crystal, symmetry, system, theory, remark, geometry-optimised interlayer separation (layers 1 and 2 from the top) [Å], geometry-optimised interlayer separation (layers 2 and 3 from the top) [Å], geometry-optimised interlayer separation (layers 3 and 4 from the top) [Å]
AuAl2, Fm-3m, "free-standing 3.12 nm thick (111) film, 27 atomic layers, both faces Al-terminated and cut 0.87 Å above the next Au layer", r2SCAN, -, 0.693, 0.845, 1.751
NbP, I41md, "free-standing 0.67 nm thick (100) film, 4 atomic layers, with 2.6 O atoms/nm² adsorbed in an ordered layer on the top face", r2SCAN, "magnetic here, unlike the bulk, perhaps spuriously", 1.591, 1.744, 1.545
TaP, I4_1md, "freestanding 2.85 nm (001) film, 20 atomic layers thick, inequivalent surfaces, Ta termination on top", r2SCAN, "magnetic here, unlike the bulk, perhaps spuriously", 0.765, 1.935, 0.956
Cu2Al3, P-3m1, "freestanding 0.5 nm (0001) film, 5 atomic layers, Al termination top and bottom, bulk-truncated d_12(Al–Cu) = 0.95 Å", r2SCAN, -, 0.719, 0.942, 0.942